Calculated properties

formula & system & method & remark & average Born effective charge of P along the a axis [e] & average Born dynamical charge of P along b [e] & mean cc component of the Born effective charge tensor of P [e] & average Born effective charge of O along the a axis [e] & average Born dynamical charge of O along b [e] & mean cc component of the Born effective charge tensor of O [e] \\
\hline
rutile-phase TiO2 containing 1 La and 1 P in place of Ti atoms per 8 formula units & space group P1, lowest-energy configuration sampled, fully relaxed at zero pressure, a ≤ b in the parent rutile frame & PBEsol on r²SCAN+rVV10 geometries & not checked against measurements; the rutile cell is partly reconstructed & 2.85 & 3.47 & 4.86 & -2.17 & -2.47 & -2.82 \\